Simulation summary

| crystal | space group | system | functional | remark | result |
|---|---|---|---|---|---|
| HgZr2Mo | P4/mmm | - | HSE06 | - | electronic density of states near the Fermi level (within about 0.2 eV) 0.572 states/eV per atom; mean carrier speed at the Fermi energy 4.851 10⁵ m/s |
| CuLuSb2 | P4/nmm | - | r2SCAN+SOC | - | ΔHf -0.57 eV per atom |
| C4H10Br2CuN10 | P-1 | at 2 GPa | HSE06+D3(BJ) | doubtful | directionally averaged hole effective mass (harmonic mean) 2.276 m₀ |
| Fe3Ni7PdPt | Pmmm | +3.6% shear strain between [010] and [001] | r2SCAN | - | electronic density of states near the Fermi level (within about 0.4 eV) 0.687 states/eV per atom; electron spin polarization in an energy window around EF -55.56 %; largest local magnetic moment (spin contribution) 3.288 μB; strain energy per atom 6.469 meV/atom; τ 4.854 GPa |